First-principles data

Compound & Space group & System & Theory & Remark & Result \\
\hline
Li2ThSnSe4 & P2/m & - & r2SCAN+rVV10 & - & Vzz(Th) -12.8 ×10²¹ V/m²; asymmetry parameter η of the Th EFG tensor 0.82; abs(CQ) for Th 962 MHz; highest pure quadrupole resonance frequency of thorium 262 MHz; Vzz(Sn) 2.46 ×10²¹ V/m²; asymmetry parameter η of the Sn EFG tensor 0.40 \\
Na3SmSc2Te6 & C2/m & - & HSE06 & 4f levels left out & calculated Eg 1.51 eV \\
AgBiMo2O8 & I-4 & - & r2SCAN shifted to the HSE06 gap & - & RI (long-wavelength limit) 2.34; optical permittivity ε_opt 5.46; index of refraction n for 589 nm light 2.44; Δn(λ → ∞) 0.100; refractive-index anisotropy at 589 nm 0.126; constringence 17 \\
Pd2GeSb & P21/c & - & r²SCAN & - & heat of formation -0.38 eV per atom \\
KLaTiO4 & P4/nmm & - & r²SCAN & - & average QTAIM charge of K 0.84 e; average QTAIM charge of La 2.12 e; average QTAIM charge of Ti 2.27 e; average QTAIM charge of O -1.31 e \\
ZnSc6S4 & Cmcm & - & r²SCAN & - & bare plasma frequency ωpl 2.44 eV; rms Fermi velocity ⟨v_F²⟩^(1/2) 2.72 ×10⁵ m/s; ρ0 × λ 24.0 ×10⁻¹⁶ Ω m²; lowest Drude plasma frequency 2.13 eV; ħω_p (max) 2.69 eV; ρ × λ (best axis) 19.4 ×10⁻¹⁶ Ω m² \\
CoNi5 & P-6m2 & - & r²SCAN & - & CIELAB lightness L* 87; color coordinate a* -2; yellowness (b*) 2; chroma in the CIE L*a*b* colour space 3 \\
C6H17Ag2N3O5S2 & P21 & - & HSE06 & - & calculated minimum direct band gap 3.37 eV; calculated band gap in the presence of spin-orbit coupling 3.34 eV \\
LuYSi2O7 & C2 & - & r²SCAN & - & stiffness matrix element C46 27.4 GPa \\
C18H8B2N4S4 & P-1 & - & r2SCAN+rVV10 shifted to the HSE06 gap & - & direct absorption edge (α = 10 μm⁻¹) 1.83 eV; theoretical maximum power conversion efficiency of a 0.5 μm thick solar cell from direct absorption 19.7 % \\
BaMnAsF & P4/nmm & - & r2SCAN shifted to the HSE06 gap & - & RI (long-wavelength limit) 2.58; optical permittivity ε_opt 6.66; index of refraction n for 589 nm light 2.95; Δn(λ → ∞) 0.292; refractive-index anisotropy at 589 nm 0.503; direct absorption edge (α = 1 μm⁻¹) 1.88 eV \\
BaPdZnSi2 & I-4m2 & - & r²SCAN & - & volume 20.0 Å³/atom \\
Y5CoSe4 & I4/m & - & r²SCAN & - & worst-axis ρ0λ 464 ×10⁻¹⁶ Ω m² \\
La2Pd2In3 & C2/m & - & r²SCAN & - & abs(CQ) for Pd 128 MHz; highest pure quadrupole resonance frequency of palladium 36.0 MHz \\
Hf2Ru3Sb2 & R3m & 121Sb Mössbauer spectrum & r²SCAN & - & mean isomer shift δ with respect to InSb 3.10 mm/s \\
Sr2PtAuIn4 & Amm2 & - & r²SCAN & metallic, and in good metals electrons carry most of the heat & bulk modulus divided by modulus of rigidity 1.96; speed of sound (longitudinal) 3.27 km/s; sound velocity vT (shear mode) 1.80 km/s; Debye-averaged speed of sound 2.01 km/s; Debye characteristic temperature 204 K; lower limit of lattice thermal conductivity 0.45 W m⁻¹ K⁻¹ \\
C12H13BN8 & P21 & - & r2SCAN+rVV10 & - & average QTAIM charge of C 0.60 e; average QTAIM charge of H 0.15 e; average QTAIM charge of B 2.32 e; average QTAIM charge of N -1.44 e \\
Ca4GaNbO8 & P21/c & - & r²SCAN & - & occupation n_4s per Ga atom 0.6; occupied Ga 4s band center relative to the valence band maximum -6.78 eV; occupation n_4p per Ga atom 0.9; occupied Ga 4p band center relative to the valence band maximum -2.48 eV; occupation n_4d per Nb atom 2.6; occupied Nb 4d band center relative to the valence band maximum -3.50 eV \\
C6H16N2O6 & P21 & - & r2SCAN+rVV10 & - & energy above the convex hull 116 meV atom⁻¹; cohesive energy of the solid 4.28 eV per atom; mass per unit volume 1.47 g/cm3 \\
NbNi9Al2 & P4/mmm & - & r²SCAN & - & Nb 4d partial density of states at the Fermi level per eV per Nb atom 0.14; Ni 3d partial density of states at the Fermi level per eV per Ni atom 0.55; Al 3p partial density of states at the Fermi level per eV per Al atom 0.083 \\
La3CoBi & Pm-3m & - & r2SCAN+rVV10 & - & distance between the nearest lanthanum and cobalt atoms 2.64 Å; distance between the nearest lanthanum and bismuth atoms 3.73 Å \\
BiMoO4 & Pnc2 & - & r2SCAN+U & - & electron effective mass along the a axis 0.81 m_e; me* along c 1.1 m_e; conduction-band effective mass along b 35 m_e \\
TiMoAs & P-62m & - & r²SCAN & - & stiffness matrix element C11 330 GPa; stiffness matrix element C12 171 GPa; stiffness matrix element C13 124 GPa; stiffness matrix element C33 284 GPa; stiffness matrix element C44 105 GPa \\
HfIr2 & I41/amd & - & r²SCAN & - & volume 16.0 Å³/atom \\